Calculated properties

compound & symmetry & functional & result \\
\hline
Na$_{4}$ZnMgSi$_{2}$Se$_{8}$ & Amm2, no. 38 & DFT-PBEsol & density 3.400 g/cm³; mean distance to the nearest neighbour 2.448 Å; lattice constant a 7.910 Å; lattice constant b 7.902 Å; lattice constant c 13.59 Å; mean distance from Mg to its 4 nearest neighbours 2.587 Å \\
Zr5TiTa2N2 & I4/mmm & DFT-r2SCAN & density 8.476 g/cm³; mean distance to the nearest neighbour 2.367 Å; lattice constant a 6.399 Å; lattice constant c 8.554 Å; mean distance from Ti to its 2 nearest neighbours 2.053 Å; mean distance from Zr to its 2 nearest neighbours 2.256 Å \\
Mg2Rh2Si & P4/mbm & DFT-r2SCAN & density 5.893 g/cm³; mean distance to the nearest neighbour 2.452 Å; lattice constant a 6.090 Å; lattice constant c 4.293 Å; mean distance from Rh to its 3 nearest neighbours 2.416 Å \\
CoMo$_{3}$ & Pm$\bar{3}$n, no. 223 & DFT-r2SCAN & density 9.919 g/cm³; mean distance to the nearest neighbour 2.511 Å; lattice constant a 4.879 Å; mean distance from Co to its 12 nearest neighbours 2.727 Å \\